Computed values

TaNi (001) in P4/nmm, tetragonal, 11.5 Å thin film; DFT (PBEsol); work function: 4.6 eV